Computed values

Q: What does DD-r2SCANH with spin-orbit coupling give for Cu$_2$AlBSe$_4$ (I$\bar{4}$, tetragonal)?
A: The DD-r²SCANH direct–fundamental gap difference E$_g$,dir − E$_g$ is 0.00 eV.

Task: estimate the DD-r2SCANH with spin-orbit coupling result for rock-salt barium monoxide (Fm$\bar{3}$m, cubic).
Answer: DD-r²SCANH direct–fundamental gap difference E$_g$,dir − E$_g$ 0.00 eV